Calculated properties

## orthorhombic HfPtPd2 (Cmcm, No. 63)
r2SCAN results
lattice constant a: 5.613 Å
lattice constant b: 9.798 Å
lattice constant c: 4.626 Å

## 1T-ZrTe2
r2SCAN+D3(BJ) results
lattice constant a: 3.986 Å
lattice constant c: 6.720 Å
experiment: a = 3.95 Å (CdI2 type)